First-principles data

Formula & Symmetry & Method & K 3p electron count per atom (filled states) & Band center ε_3p − E$_{VBM}$ of occupied K states [eV] & Rh 4d electron count per atom (filled states) & Band center ε_4d − E$_{VBM}$ of occupied Rh states [eV] & F 2p electron count per atom (filled states) & Band center ε_2p − E$_{VBM}$ of occupied F states [eV] \\
\hline
potassium hexafluororhodate(IV) & #164 & r2SCAN meta-GGA & 6.0 & -11.25 & 6.6 & -3.38 & 5.6 & -3.57 \\